Computed values

With a collision-limit estimate on ωB97M-V//PBE0-D3(BJ), we obtain for the gas-phase reaction [Au(Me-amd)]2 → 2 Au(Me-amd) (Me-amd: N,N'-dimethylacetamidinato) (remark: not checked against measurements) a log10 of an upper bound on the high-pressure rate constant in s⁻¹ (200 °C) of -30.8, a log10 of an upper bound on the high-pressure rate constant in s⁻¹ (300 °C) of -21.7 and a log10 of an upper bound on the high-pressure rate constant in s⁻¹ (400 °C) of -15.3. Calculations on Al-terminated θ-CuAl2(110) under a thin melt-quenched Ru layer (layer of 30 atoms per nm², mean of 2 samples, cut with its top layer 1.35 Å above the next (Al) layer, termination variant 1, 163 Å² surface cell) with r2SCAN meta-GGA (remark: a learned potential made the layer) yield a mean Al-Ru bond length between added atoms and the substrate of 2.65 Å and a mean Cu-Ru bond length between added atoms and the substrate of 2.89 Å. Calculations on a C atom (in CO; bonded to O, and to O and In of the surface) of reacted CO (turned into CHO2 (with OH from the slab, on In and Zn)) on non-crystalline InGaZnO4 carrying 6.9 OH per nm² of surface (at a coverage of 0.86/nm²) with r²SCAN+rVV10 (remark: one small patch, and a learned potential made the glass; the surface is metastable, as it has a lower form; other products may be lower) yield a bond length C-O of 1.22 Å, a bond length C-O (to the surface) of 1.35 Å, a bond length C-In (to the surface) of 2.24 Å and a height above the adsorbate-free surface's top heavy atom of 0.1 Å. With PBE0-D3(BJ)/SMD//B3LYP-D4, we obtain for the aqueous oxidation of the Si-H bond of Si(GeH3)(OH)2-H (a cluster model of SiGe) by HO2⁻ (3 further explicit waters, etchant at 1 mol/L, multistep oxidation) (remark: this method missed its lab check) a Gibbs energy barrier at 25 °C (largest rise from the reactants or any minimum reached first) of 51.9 kJ/mol and a log10 of the Eyring rate per bond in s⁻¹ (25 °C, 1 mol/L of etchant) of 3.7. With ωB97M-V without VV10//ωB97X-D3(BJ), we obtain for gaseous Ir(MeCp)2 (name: bis(methylcyclopentadienyl)iridium) a dipole moment of 0.57 D. Calculations on the gas-phase reaction Al(N(CH3)2)2(CH3) → AlH(N(CH3)2)(CH3) + CH3NCH2 with r²SCAN-D4//PBE0-D3(BJ) (remark: the same calculation in ωB97M-V missed its lab check on main-group barriers; the saddle lies below the separated products) yield an activation enthalpy at 298 K (one step) of 159.1 kJ/mol. With optB88-vdW//rev-vdW-DF2, we obtain for RuO3 adsorbed on Ru(10-15) (remark: the same calculation in rev-vdW-DF2 missed its lab check) an adsorption energy (negative if bound) of -6.30 eV and a formation energy (against Ru(s), H2O(g) and H2(g)) of -0.55 eV. Calculations on the reaction IrO2H(g) + e⁻ → IrO2⁺(g) + H⁻(g) + e⁻ with B2GP-PLYP-D3(BJ)//ωB97X-D3(BJ) (remark: not checked against measurements) yield a thermochemical threshold energy at 0 K of 13.18 eV. With rev-vdW-DF2//r²SCAN+rVV10, we obtain for tricarbonyl(1,3-cyclohexadiene)ruthenium adsorbed on a full inhibitor layer of butylphosphonic acid (bound by BuPO3H2 + OH* → PC4H10O3* + H2O; 0.7 per nm²) on model SiOCH: methylated a-SiO2, 2.8 Si-CH3 nm⁻², 1.4 OH nm⁻² (cell footprint 1.45 nm²) (remark: not checked against measurements; one patch of a glass that a learned potential made; the slab may have a lower form) a molecular adsorption energy (negative if bound) of -0.60 eV. Calculations on the gas-phase dissociation RuOBr2 → RuOBr + Br with CCSD(T)//ωB97X-D3(BJ) (remark: not checked against measurements; some of this molecule's thresholds have a large triples correction; a ground state's spin is unsure; spin-contaminated) yield a bond dissociation energy at 0 K of 3.10 eV. With LAK, we obtain for SnZnCa (P6_3mc, #186) (r2SCAN-optimized geometry) a mean Fermi velocity of 5.96 ×10⁵ m/s. With PBE0-D3(BJ)//ωB97X-D3(BJ), we obtain for the gas-phase dissociative ionization e⁻ + GeH(OMe)2 → GeH(OMe) + OCH3⁺ (rearranged) + 2 e⁻ (remark: not checked against measurements) a thermochemical threshold energy at 0 K of 9.44 eV. With r²SCAN + one-dimensional multiphonon theory with HSE06 coupling, we obtain for a Ga-site vacancy (V_Ga) in cubic gallium arsenide (spin magnetic moments of 3 and 2 μB in charge states 0 and -1, respectively) (remark: the spin is unsure; the carrier changes its orbital on the way; from an extrapolated curve; other routes probably dominate; such values missed their lab check badly, and real capture can be far faster) a direct multiphonon capture cross-section at 300 K (electron capture at charge 0) of 1.1e-22 cm². With r²SCAN on r²SCAN+rVV10 geometries, we obtain for a freestanding (11-20)-oriented film of wurtzite ZnO (P63mc, 10 cation layers thick) (with 1 adsorbed HCl per face in a 29 Å² surface unit cell) (remark: not checked against measurements) a surface energy (mean of both faces, relative to the crystal and free HCl at 0 K) of 0.1 J/m2, an energy relative to the bulk wurtzite (P63mc) phase and free HCl at 0 K of 26.7 meV per cation and an energy change from the bare film (per HCl taken up, negative if favorable) of -1.849 eV. With rev-vdW-DF2, we obtain for an ordered monolayer of the phosphonic acid C6H7O3P (R-PO(OH)2 → RPO3* + H2, R = phenyl) on unmodified molybdenum (110) (4.77 × 10¹⁴ molecules/cm², 2 per cell) (remark: this kind of calculation missed its lab check; such tilts were far too large) a mean tilt of the tails from the surface normal of 7 degrees. Calculations on the band of the symmetric Si-Cl stretch of Cl bonded to Si (one mode per cell) at the reacting site after the step SiH2Cl2(g) → SiHCl2* + H* (at the two atoms of one dimer (bare Si and bare Ge)) on clean Si(001)-2×1 (2.4 nm² cell) with r²SCAN+rVV10 (remark: the product may have lower forms) yield a harmonic wavenumber of 520 cm-1 and a harmonic wavenumber with D in place of H of 504 cm-1. With r2SCAN meta-GGA, we obtain for an isolated 1.15 nm thick (111) slab of Al (aluminum) (Fm-3m, #225) (thickness: 5 atomic layers, adsorbate: O (ordered, top side only), coverage: 7.3 atoms/nm²) a density of states at the Fermi level (per atom of the conductor) of 0.364 states/(eV atom). Calculations on a Ge vacancy near the interface of SiO2 on Si0.75Ge0.25(001) strained to Si (6.3 Å into the Si0.75Ge0.25 from interface 1, at a site bonded to 1 Ge + 3 Si) with TASK (remark: one site in one model; a nearby site is lower; a lower state of another sort isn't counted; not converged with the cell's size; the same calculation in HSE06 missed its lab check) yield a transition level above valence band of Si0.75Ge0.25 (-1/-2) of 0.60 eV. With TASK, we obtain for oxygen vacancy with 2 incorporated hydrogen atoms near the interface of amorphous Al2O3 on amorphous In3GaZn2O8 (0.4 Å from interface 1 on the amorphous In3GaZn2O8 side) (remark: one site in one model; one charge is only metastable; the glass itself may hold the carrier; the same calculation in HSE06 missed its lab check) a transition level above valence band of amorphous In3GaZn2O8 (+2/0) of 2.14 eV. Calculations on Fe in an interstitial position (Fe_i) in HfO2 (hafnium oxide) (Pca2_1, #29) (minimum-energy geometry along the jump path) with GGA-PBEsol (remark: the supercell may bias an open shell's anisotropy; not checked against measurements) yield a lowest principal value of the elastic dipole (positive if it expands the crystal) (charge 0) of 11.5 eV, a middle principal value of the elastic dipole (positive if it expands the crystal) (charge 0) of 12.1 eV and a highest principal value of the elastic dipole (positive if it expands the crystal) (charge 0) of 15.5 eV. With harmonic transition-state theory on r²SCAN+rVV10//rev-vdW-DF2, we obtain for the reaction Rh(acac)(cod)* + O* → Rh(cod)* + CH3C(O)2CHC(CH3)O* on Rh(111) (acac: acetylacetonate, cod: 1,5-cyclooctadiene) (remark: the same calculation in rev-vdW-DF2 missed its lab check on barriers; the saddle is only one stage's, and another may be higher; DFT didn't follow the whole path; the slab's lower magnetic state isn't used) a log10 of the forward rate constant in s⁻¹ (200 °C, per site at unit coverages) of -1.8, a log10 of the forward rate constant in s⁻¹ (300 °C, per site at unit coverages) of 0.8, a log10 of the forward rate constant in s⁻¹ (400 °C, per site at unit coverages) of 2.6 and a log10 of the backward rate constant in s⁻¹ (300 °C, per site at unit coverages) of 9.0. Calculations on polar orthorhombic HfO2 (space group 29) with a cation-site Sn fraction of 3.12% (zero stress, one Hf31SnO64 special quasirandom structure (SQS)) with GGA-PBEsol yield a mean static permittivity (at fixed strain) of 22.2, a static permittivity along the long axis a (at fixed strain) of 19.8, a static permittivity along b (at fixed strain) of 24.5 and a static permittivity along the polar axis c (at fixed strain) of 22.4. With scalar-relativistic r²SCAN, we obtain for an isolated neutral Ru–Bi atom pair (lowest of the calculated electronic states) a highest occupied orbital energy (1.5 Å apart) of -4.14 eV, a highest occupied orbital energy (1.6 Å apart) of -4.31 eV, a highest occupied orbital energy (1.8 Å apart) of -4.42 eV, a highest occupied orbital energy (2 Å apart) of -4.33 eV, a highest occupied orbital energy (2.2 Å apart) of -4.28 eV and a highest occupied orbital energy (2.4 Å apart) of -4.29 eV. Calculations on an ordered monolayer of the carboxylic acid C12H24O2 (R-COOH → RCOO* + ½ H2, R = undecyl) on bare Co(0001) (5.44 molecules per nm², 2 per cell) with rev-vdW-DF2 (remark: not checked against measurements; uncertain by about 0.2 μB) yield a change in the ferromagnetic slab's spin moment on coating of -0.1 μB per molecule. With ωB97M-V//ωB97X-D3(BJ), we obtain for the gas-phase dissociative electron attachment e⁻ + Rh(MeCp)(C2H4)2 → Rh(C2H4)2 + MeCp⁻ (remark: not checked against measurements) a thermochemical threshold energy at 0 K of 1.71 eV. With PBEsol on r²SCAN+rVV10 geometries, we obtain for Sc-doped rutile TiO2 with 2 Sc replacing Ti and 1 O vacancy per 8 formula units (stress-free Imm2 phase, lowest-energy configuration sampled, parent rutile axes ordered a ≤ b) (remark: not checked against measurements) a mean Born effective charge of O along a of -2.70 e, a mean Born effective charge of O along b of -2.70 e and a mean Born effective charge of O along c of -3.12 e. With scalar-relativistic ωB97M-V, we obtain for an isolated neutral Ar–Ni atom pair (lowest electronic state found, classical scattering, repulsive part of the potential, vs. center-of-mass energy) (remark: not checked against measurements) a momentum-transfer cross section (at 100 eV) of 3.02 Å², a momentum-transfer cross section (at 300 eV) of 1.81 Å², a momentum-transfer cross section (at 1000 eV) of 0.970 Å² and a momentum-transfer cross section (at 3000 eV) of 0.465 Å². With PBEsol on r²SCAN+rVV10 geometries, we obtain for (Mg_Al, V_N) defect pair at the 180° domain wall parallel to (10-10) in hexagonal wurtzite AlN (IDB* zigzag boundary, defect charge q = +2, at (0.333, 0.667, 0) and (-0.333, 0.333, 0) in units of the non-polar parent's lattice vectors, sheet density of one defect per 93 Å², wall translated with a flat profile) (remark: not checked against measurements) a barrier for the same area of wall without the defect of 2.868 eV. Calculations on dissociative electron attachment to gas-phase AsOF2 yielding AsF2⁻ + O with ωB97M-V//ωB97X-D3(BJ) (remark: not checked against measurements) yield a thermochemical threshold energy at 0 K of 2.17 eV. With PBE0-D3(BJ)/SMD//B3LYP-D4 with 12 explicit outer waters, we obtain for the aqueous equilibrium [In(NH2OH)2(H2O)4]³⁺ + NH2OH ⇌ [In(NH2OH)3(H2O)3]³⁺ + H2O (ligand, in any protonation state: hydroxylamine) (remark: the same calculation in ωB97M-V/SMD missed its lab check; the method's mean absolute error on like measurements is 2.2 log units) a log10 of the binding constant at 25 °C of 1.6. With PBE0-D3(BJ), we obtain for the gas-phase reaction GeF4 + NH3 → GeF3(NH2) + HF a magnitude of the transition state's imaginary frequency of 761 cm-1, a N-H distance in the transition state (breaking bond) of 1.281 Å, a Ge-F distance in the transition state (breaking bond) of 2.118 Å, a F-H distance in the transition state (forming bond) of 1.144 Å and a Ge-N distance in the transition state (forming bond) of 1.891 Å. Calculations on the band of the Al-O stretch of OH bonded to two Al (mixed with the motion of the slab's own bonds; 2 modes per cell) at the reacting site after the step O-H* + O-HfCl3* → (O)2HfCl2* + HCl (earlier: HfCl4 binds at O-H and loses Cl as HCl) on surface-hydroxylated α-Al2O3(0001) with bridge-bonded OH at an areal density of 15.3 nm⁻² (cell covering 1.4 square nanometres) with GGA-PBEsol (remark: not checked against measurements; the product may have lower forms; less sure, as it couples to atoms that were held; rough, from few k-points) yield an infrared intensity (per cell, summed over both in-plane directions) of 220 km/mol.